revTPSS predicts that trigonal ZrPt₃S₄Se₄ in P3m1, #156 (remark: doubtful: it includes the strain energy of another functional's geometry) has an energy of mixing from PtSSe and ZrSSe in the P3m1 structure of 62.53 meV/atom.